First-principles data

crystal & space group & system & functional & result & lab value \\
\hline
Be7 Cd2 Te10 Zn1 & No. 5 & - & r²SCAN+rVV10 & κph,a (300 K, r2SCAN BTE) 8.96 W/m·K; r2SCAN lattice thermal conductivity κL in the b direction at 300 K from the phonon Boltzmann equation 9.41 W/m·K; κL,c(300 K) from DFT (r2SCAN) + phonon BTE 9.15 W/m·K; thermal-conductivity-weighted median phonon mean free path at 300 K from r2SCAN BTE calculations 233.8 nm; isotope-pure κph at T = 300 K, averaged over directions (BTE, r2SCAN) 9.54 W/m·K; four-phonon scattering rate of heat-carrying phonons normalized to their total rate at 300 K (Boltzmann equation, r2SCAN functional) 6.9 % & - \\
Ir2 Mg1 S4 & No. 227 & temperature: 300 & Boltzmann equation in PET-MAD, on a structure that the potential relaxed and DFT didn't & relative weight of the Wigner coherence term in κ_lat at 300 K (BTE with an ML interatomic potential) 1.17 %; fraction of the scattering of heat-carrying phonons arising from four-phonon (4ph) processes at 300 K in a Boltzmann transport calculation with a machine learning interatomic potential (MLIP) 3.1 %; MFP below which phonons contribute 50% of κ_lat at 300 K (ML potential, BTE) 220.4 nm; MLIP lattice thermal conductivity in the a direction at 300 K from the phonon BTE 20.77 W/m·K; phononic thermal conductivity κph parallel to the crystallographic b axis at 300 K from the BTE with a machine learning potential (MLP) 20.77 W/m·K; c-axis phonon thermal conductivity κph at T = 300 K (Boltzmann transport equation, MLFF) 20.77 W/m·K & - \\
TeO2 & Pca21 & - & HSE06+D3 & formation enthalpy -0.92 eV per atom & TeO2 (P41212): formation enthalpy -77.69 kcal/mol (298 K) \\
potassium aurate & No. 47 & - & Slack's formula on r²SCAN's elastic constants & lattice thermal conductivity at 300 K from the Slack model 2.4 W/m·K & - \\